Br6Na3Y [Fddd, orthorhombic], element: Na, temperature: 600, vacancies: 2 by PET-MAD, by classical dynamics => log₁₀ of the sodium self-diffusion coefficient (or its upper limit) from molecular dynamics with a universal machine-learning potential at 600 K with 2% of Na sites vacant -5.31 cm²/s, log10 partial ionic conductivity of sodium at 600 K with 2% of Na sites unoccupied (MD with a universal ML force field, value or upper bound) -0.57 S/cm, Na diffusion activation energy Ea (2% of Na sites vacant, MD with a universal MLIP) 0.36 eV